Computed values

spinel MgLu$_2$S$_4$, relaxed from Fd-3m
functional: GGA-PBEsol
energy relative to the I41/amd phase: 0.000 meV atom⁻¹

β-CuCl
functional: PBE+D3(BJ)
energy relative to the I41/amd phase: -9.81 meV atom⁻¹

AuBr in P4$_2$/ncm, #138
functional: PBE+D3(BJ)
energy relative to the I41/amd phase: -20.00 meV atom⁻¹

CaZnO$_2$ in P3m1, #156
functional: MACE-MPA-0 (machine-learned potential)
energy relative to the I41/amd phase: 46.33 meV atom⁻¹

ThSi$_2$ in Fm$\bar{3}$m, #225
functional: LDA (VWN)
remark: doubtful: it includes the strain energy of another functional's geometry
energy relative to the I41/amd phase: 879.3 meV atom⁻¹

Sb in Cmmm, #65
functional: PET-MAD-S 1.6 (machine-learned potential)
energy relative to the I41/amd phase: -112.2 meV atom⁻¹